formula & symmetry & theory & result \\
\hline
Tl2PuGeTe4 & No. 10 & r2SCAN+rVV10 & partial DOS of Te 5s states at EF per eV and Te atom 0.001; partial DOS of Te 5p states at EF per eV and Te atom 0.076 \\
Ca3Pd2Pt & P4/mmm & r2SCAN & partial DOS of Ca 3d states at EF per eV and Ca atom 0.20; partial DOS of Pd 4d states at EF per eV and Pd atom 0.13; partial DOS of Pt 5d states at EF per eV and Pt atom 0.092 \\
MgIr3 & No. 44 & r2SCAN & partial DOS of Ir 5d states at EF per eV and Ir atom 0.50 \\
Y2ScIrGa3Ge2 & Amm2 & r2SCAN & partial DOS of Ge 4p states at EF per eV and Ge atom 0.075 \\
ZrTa2Mn3 & No. 123 & r2SCAN & partial DOS of Zr 4d states at EF per eV and Zr atom 0.17; partial DOS of Ta 5d states at EF per eV and Ta atom 0.14; partial DOS of Mn 3d states at EF per eV and Mn atom 0.86 \\
MnGeO & No. 44 & r2SCAN & partial DOS of Mn 3d states at EF per eV and Mn atom 0.19; partial DOS of Ge 4s states at EF per eV and Ge atom 0.057; partial DOS of Ge 4p states at EF per eV and Ge atom 0.29; partial DOS of O 2p states at EF per eV and O atom 0.10 \\
Nb4GeC3 & P63/mmc & r2SCAN & partial DOS of Nb 4d states at EF per eV and Nb atom 0.56; partial DOS of Ge 4s states at EF per eV and Ge atom 0.073; partial DOS of Ge 4p states at EF per eV and Ge atom 0.41; partial DOS of C 2p states at EF per eV and C atom 0.14 \\
La3Pt2Zn2Ge4 & No. 71 & r2SCAN & partial DOS of La 5d states at EF per eV and La atom 0.58; partial DOS of La 4f states at EF per eV and La atom 0.071; partial DOS of Pt 5d states at EF per eV and Pt atom 0.22; partial DOS of Zn 3d states at EF per eV and Zn atom 0.007; partial DOS of Ge 4s states at EF per eV and Ge atom 0.010; partial DOS of Ge 4p states at EF per eV and Ge atom 0.30 \\
MnFeCo2 & P4/mmm & r2SCAN & partial DOS of Mn 3d states at EF per eV and Mn atom 0.39; partial DOS of Fe 3d states at EF per eV and Fe atom 0.055; partial DOS of Co 3d states at EF per eV and Co atom 0.30 \\
CaCo2As2 & No. 129 & r2SCAN & partial DOS of Ca 3d states at EF per eV and Ca atom 0.25; partial DOS of Co 3d states at EF per eV and Co atom 0.65; partial DOS of As 4s states at EF per eV and As atom 0.018; partial DOS of As 4p states at EF per eV and As atom 0.27 \\
BaAuSe3 & No. 11 & r2SCAN+rVV10 & partial DOS of Ba 5d states at EF per eV and Ba atom 0.019; partial DOS of Au 5d states at EF per eV and Au atom 0.11; partial DOS of Se 4p states at EF per eV and Se atom 0.12 \\
Hf3ZrC4 & No. 221 & r2SCAN & partial DOS of Hf 5d states at EF per eV and Hf atom 0.072; partial DOS of Zr 4d states at EF per eV and Zr atom 0.080; partial DOS of C 2p states at EF per eV and C atom 0.15 \\
Co2Pd2AsP & No. 99 & r2SCAN & partial DOS of Co 3d states at EF per eV and Co atom 0.26; partial DOS of Pd 4d states at EF per eV and Pd atom 0.17; partial DOS of As 4s states at EF per eV and As atom 0.049; partial DOS of As 4p states at EF per eV and As atom 0.16; partial DOS of P 3p states at EF per eV and P atom 0.091 \\
HfRuPtGa & I-4m2 & r2SCAN & partial DOS of Hf 5d states at EF per eV and Hf atom 0.24; partial DOS of Ru 4d states at EF per eV and Ru atom 0.28; partial DOS of Pt 5d states at EF per eV and Pt atom 0.11; partial DOS of Ga 4s states at EF per eV and Ga atom 0.020; partial DOS of Ga 4p states at EF per eV and Ga atom 0.16 \\
Ag8Ge & No. 139 & r2SCAN & partial DOS of Ag 4d states at EF per eV and Ag atom 0.041; partial DOS of Ge 4s states at EF per eV and Ge atom 0.058; partial DOS of Ge 4p states at EF per eV and Ge atom 0.64 \\
Ti2Pd3Zn & No. 99 & r2SCAN & partial DOS of Ti 3d states at EF per eV and Ti atom 1.04; partial DOS of Pd 4d states at EF per eV and Pd atom 0.14; partial DOS of Zn 3d states at EF per eV and Zn atom 0.010 \\
Sr3YNi2O8 & Amm2 & r2SCAN+U & partial DOS of Sr 4d states at EF per eV and Sr atom 0.005; partial DOS of Y 4d states at EF per eV and Y atom 0.006; partial DOS of Ni 3d states at EF per eV and Ni atom 0.12; partial DOS of O 2p states at EF per eV and O atom 0.081 \\
LaAu7Zn5 & Imm2 & r2SCAN & partial DOS of La 5d states at EF per eV and La atom 0.87; partial DOS of La 4f states at EF per eV and La atom 0.092; partial DOS of Au 5d states at EF per eV and Au atom 0.072; partial DOS of Zn 3d states at EF per eV and Zn atom 0.008 \\
Ti4NbZn3 & No. 47 & r2SCAN & partial DOS of Ti 3d states at EF per eV and Ti atom 1.02; partial DOS of Nb 4d states at EF per eV and Nb atom 0.59; partial DOS of Zn 3d states at EF per eV and Zn atom 0.015 \\
RhCuZnIn & F-43m & r2SCAN & partial DOS of Rh 4d states at EF per eV and Rh atom 0.65; partial DOS of Cu 3d states at EF per eV and Cu atom 0.099; partial DOS of Zn 3d states at EF per eV and Zn atom 0.010; partial DOS of In 5s states at EF per eV and In atom 0.062; partial DOS of In 5p states at EF per eV and In atom 0.44 \\
MgSn & Amm2 & r2SCAN & partial DOS of Sn 5s states at EF per eV and Sn atom 0.066; partial DOS of Sn 5p states at EF per eV and Sn atom 0.54 \\
CaCuAg & No. 187 & r2SCAN & partial DOS of Ca 3d states at EF per eV and Ca atom 0.34; partial DOS of Cu 3d states at EF per eV and Cu atom 0.055; partial DOS of Ag 4d states at EF per eV and Ag atom 0.032 \\
Ba8PdPtAg2 & No. 10 & r2SCAN & partial DOS of Ba 5d states at EF per eV and Ba atom 0.63; partial DOS of Pd 4d states at EF per eV and Pd atom 0.041; partial DOS of Pt 5d states at EF per eV and Pt atom 0.044; partial DOS of Ag 4d states at EF per eV and Ag atom 0.015 \\
filled Re3B-type V3PN & - & r2SCAN & partial DOS of V 3d states at EF per eV and V atom 0.94; partial DOS of P 3p states at EF per eV and P atom 0.11; partial DOS of N 2p states at EF per eV and N atom 0.072 \\
Mn3Fe2 & No. 166 & r2SCAN & partial DOS of Mn 3d states at EF per eV and Mn atom 0.60; partial DOS of Fe 3d states at EF per eV and Fe atom 0.55 \\
CsCuScTe3 & No. 11 & r2SCAN+rVV10 & partial DOS of Cu 3d states at EF per eV and Cu atom 0.37; partial DOS of Sc 3d states at EF per eV and Sc atom 0.18; partial DOS of Te 5s states at EF per eV and Te atom 0.006; partial DOS of Te 5p states at EF per eV and Te atom 0.49 \\
Y3Ir2PdIn3 & No. 189 & r2SCAN & partial DOS of Y 4d states at EF per eV and Y atom 0.65; partial DOS of Ir 5d states at EF per eV and Ir atom 0.43; partial DOS of Pd 4d states at EF per eV and Pd atom 0.20; partial DOS of In 5s states at EF per eV and In atom 0.036; partial DOS of In 5p states at EF per eV and In atom 0.57 \\
TaAu & No. 129 & r2SCAN & partial DOS of Ta 5d states at EF per eV and Ta atom 0.94; partial DOS of Au 5d states at EF per eV and Au atom 0.11 \\
V8Mn & No. 139 & r2SCAN & partial DOS of V 3d states at EF per eV and V atom 1.22; partial DOS of Mn 3d states at EF per eV and Mn atom 0.72 \\
CaCu4Ga6 & P-6m2 & r2SCAN & partial DOS of Ca 3d states at EF per eV and Ca atom 0.27; partial DOS of Cu 3d states at EF per eV and Cu atom 0.081; partial DOS of Ga 4s states at EF per eV and Ga atom 0.089; partial DOS of Ga 4p states at EF per eV and Ga atom 0.29 \\
BaZnIn2Sn & No. 44 & r2SCAN & partial DOS of Ba 5d states at EF per eV and Ba atom 0.24; partial DOS of Zn 3d states at EF per eV and Zn atom 0.006; partial DOS of In 5s states at EF per eV and In atom 0.036; partial DOS of In 5p states at EF per eV and In atom 0.29; partial DOS of Sn 5s states at EF per eV and Sn atom 0.082; partial DOS of Sn 5p states at EF per eV and Sn atom 0.23 \\
VNi2Rh & Pmmn & r2SCAN & partial DOS of V 3d states at EF per eV and V atom 0.87; partial DOS of Ni 3d states at EF per eV and Ni atom 0.37; partial DOS of Rh 4d states at EF per eV and Rh atom 0.39 \\